Crystal  Space group  Theory  Remark  Mixing enthalpy with respect to P4mm SbGaO2S and P4mm SbGaO2Se [meV atom⁻¹]
tetragonal Sb2Ga2O4SeS  #107  r²SCAN0  doubtful: it includes the strain energy of another functional's geometry  4.904